Task: estimate the r²SCAN + T-matrix and Boltzmann transport result for Hf on C's site in 4H-SiC in P63mc (4H polytype, hexagonal (h) C site, charge +2, Hf relaxed off the site, like an interstitial beside a vacancy, no free-carrier scattering, 1e20 defects/cm³) (remark: this method missed its lab check on dopants that give free carriers; the defect's scattering is probably a little low).
Answer: average phonon-defect scattering rate at 2 THz due to force-constant changes only 0.46 ns⁻¹, average phonon-defect scattering rate at 3 THz due to force-constant changes only 2.7 ns⁻¹, average phonon-defect scattering rate at 4 THz due to force-constant changes only 11 ns⁻¹, average phonon-defect scattering rate at 6 THz due to force-constant changes only 150 ns⁻¹, average phonon-defect scattering rate at 8 THz due to force-constant changes only 250 ns⁻¹ and average phonon-defect scattering rate at 12 THz due to force-constant changes only 230 ns⁻¹